Computed values

Compound; Space group; Case; Theory; Remark; Result
Mo5Si3; I4/mcm; 0.2 at.% excess Si; RPBE + dilute-defect thermodynamics; "the same calculation in r2SCAN missed its lab check on diffusion in compounds; a lower path may exist"; effective Ea of diffusion by the divacancy mechanism at 300 °C, c direction, sum of formation and migration energies 4.58 eV
PtAl; P213; Al-rich by 0.2 at.%; RPBE + dilute-defect thermodynamics; "the same calculation in r2SCAN missed its lab check on diffusion in compounds; a lower path may exist"; Q_eff for diffusion via divacancies at 300 °C, E_f + Em 3.65 eV
Zr3Al; Pm-3m; 0.2 at.% excess Zr; r2SCAN + dilute-defect thermodynamics; "this method missed its lab check on diffusion in compounds; a lower path may exist"; Q_eff for diffusion via divacancies at 300 °C, E_f + Em 5.77 eV
Re2Al; I4/mmm; Al-rich by 0.2 at.%; r2SCAN + dilute-defect thermodynamics; "this method missed its lab check on diffusion in compounds; a lower path may exist"; "effective activation energy for divacancy-mediated diffusion in the basal plane at 300 °C (formation + migration) 8.12 eV; effective activation energy for Al interstitial-mediated diffusion in the basal plane at 300 °C (formation + migration) 6.78 eV; effective activation energy for Re interstitial-mediated diffusion in the basal plane at 300 °C (formation + migration) 9.58 eV"
OsSi; Pm-3m; Os-rich by 0.2 at.%; RPBE + dilute-defect thermodynamics; "the same calculation in r2SCAN missed its lab check on diffusion in compounds; a lower path may exist"; "Q_eff for diffusion via divacancies at 300 °C, E_f + Em 4.41 eV; apparent activation energy for interstitial-mediated diffusion at 300 °C, Os interstitial, formation plus migration 7.58 eV"
Mo3Al; Pm-3n; Al-rich by 0.2 at.%; r2SCAN + dilute-defect thermodynamics; "this method missed its lab check on diffusion in compounds; a lower path may exist"; Q_eff for diffusion via divacancies at 300 °C, E_f + Em 8.69 eV
Ni2Si; Pnma; 0.2 at.% excess Ni; RPBE + dilute-defect thermodynamics; "the same calculation in r2SCAN missed its lab check on diffusion in compounds; a lower path may exist"; total effective activation energy along b for diffusion by vacancy pairs (divacancies) at 300 °C, formation plus migration 2.23 eV
ZrAl; Cmcm; Zr-rich by 0.2 at.%; r2SCAN + dilute-defect thermodynamics; "this method missed its lab check on diffusion in compounds; a lower path may exist"; effective Ea of diffusion by the divacancy mechanism at 300 °C, c direction, sum of formation and migration energies 5.56 eV
CoSi; P213; Co-rich by 0.2 at.%; PBEsol + dilute-defect thermodynamics; "the same calculation in r2SCAN missed its lab check on diffusion in compounds; a lower path may exist"; Q_eff for diffusion via divacancies at 300 °C, E_f + Em 4.39 eV
TiSi2; Fddd; 0.2 at.% excess Ti, with a the shortest axis and c the longest; RPBE + dilute-defect thermodynamics; "the same calculation in r2SCAN missed its lab check on diffusion in compounds; a lower path may exist"; total effective activation energy along b for diffusion by vacancy pairs (divacancies) at 300 °C, formation plus migration 6.38 eV
Al3Ti; I4/mmm; D0_22 structure, 0.2 at.% excess Ti; r2SCAN + dilute-defect thermodynamics; "this method missed its lab check on diffusion in compounds; a lower path may exist"; effective Ea of diffusion by the divacancy mechanism at 300 °C, c direction, sum of formation and migration energies 6.47 eV